DFT results

With HSE06 hybrid DFT, we obtain for Al₈N₄As₃P (space group Cm, monoclinic) (remark: doubtful: it includes the strain energy of another functional's geometry) an excess enthalpy over a mechanical mixture of Pmn21 Al₂NP and Pmn21 Al₂NAs of 2.471 meV per atom.
Calculations on Al8N4AsP3 (space group Cm) with AM05 (remark: doubtful: it includes the strain energy of another functional's geometry) yield an excess enthalpy over a mechanical mixture of Pmn21 Al₂NP and Pmn21 Al₂NAs of 2.384 meV per atom.